[r2SCAN] tetragonal ZrTe4 (I4_1/a, No. 88): crystal density = 6.12 g/cm^3, energy above the convex hull of competing phases = 118 meV/atom, cohesion energy = 3.52 eV per atom